First-principles data

- Si₂Ge≡Si• centre near the interface of SiO₂ on Si₀.₇₅Ge₀.₂₅(110) pseudomorphically strained to Si, 0.8 Å into the Si0.75Ge0.25 from interface 2, total charge 0, reaction: Si• + HF → Si-F + H: RPBE (remark: one path at one site in one model; the released atom ends up bonded, not free; not checked against measurements) energy of the initial state with respect to the neutral dangling bond plus free HF 0.43 eV, apparent activation energy relative to the separated neutral dangling bond and gas-phase HF 1.70 eV, ΔEFS vs. DB⁰ + HF(g) 0.58 eV